DFT results

r²SCAN predicts that Ni14ZnSi(112) surface (I4/mmm) has a surface energy of 2.31 J/m2. GGA-PBEsol predicts that the (10-11) surface of Cr5Si (P-3m1) (no spin) has a surface energy of 3.50 J/m2. r²SCAN gives InHf4N3(10-11) surface (P6_3/mmc) a surface energy of 1.98 J/m2. r²SCAN gives Cu3InO6(131) surface (Cmmm) (remark: may be polar) a surface energy of 1.09 J/m2. r²SCAN+U gives TiSnO4(100) surface (P-42_1m) a surface energy of 1.19 J/m2. r²SCAN gives the (110) surface of ZnRuO4 (P2/c) a surface energy of 0.66 J/m2. r²SCAN predicts that CrMnPt6(111) surface (P4/mmm) has a surface energy of 1.98 J/m2. r²SCAN predicts that LaAl3Ge3(11-26) surface (R-3) has a surface energy of 0.82 J/m2. r²SCAN+rVV10 gives Ga2SbSe(110) surface (P4/mmm) a surface energy of 0.40 J/m2. r²SCAN predicts that Mn3Fe2Ge3(0001) surface (P6_3/mcm) has a surface energy of 1.24 J/m2. RPBE predicts that the (131) surface of FeCo6Al5 (Cmmm) has a surface energy of 2.23 J/m2. r²SCAN predicts that the (102) surface of CoNiAl2 (P4/mmm) has a surface energy of 2.07 J/m2. r²SCAN predicts that AgCuZnSiTe4(101) surface (I-4) has a surface energy of 0.34 J/m2. r²SCAN gives Pt9Ag17Hg(10-11) surface (R3m) a surface energy of 1.08 J/m2. r²SCAN gives CaYCuSe3(001) surface (Cmcm) a surface energy of 0.53 J/m2. r²SCAN gives AcCu2Zn9(411) surface (I4_1/amd) a surface energy of 1.37 J/m2. r²SCAN+rVV10 gives ordered Sn0.5Ge0.5O2(010) surface (Cmmm) a surface energy of 1.56 J/m2. r²SCAN predicts that Pd5Zn2As(110) surface (Pbam) has a surface energy of 1.23 J/m2. r²SCAN+rVV10 predicts that Sc3AsTe(100) surface (P2_1/m) has a surface energy of 1.07 J/m2. r²SCAN predicts that the (211) surface of TbFeAl (Amm2) has a surface energy of 1.42 J/m2. r²SCAN+rVV10 gives Cu2InAlSeS3(10-1) surface (P1) a surface energy of 0.66 J/m2. r²SCAN+rVV10 gives K4CaBr6(12-32) surface (R-3c) a surface energy of 0.28 J/m2. r²SCAN predicts that the (011) surface of Ga3AlN4 (Pm) has a surface energy of 2.01 J/m2. r²SCAN gives CrSn15O32(001) surface (Fmmm) (remark: may be polar) a surface energy of 1.32 J/m2.